## SnHfGeSiO$_{8}$ (space group Imm2, No. 44)
WC results
remark: doubtful: it includes the strain energy of another functional's geometry
mixing energy relative to HfSn$_{2}$SiO$_{8}$ and HfGe$_{2}$SiO$_{8}$ in the Immm structure: 6.546 meV atom⁻¹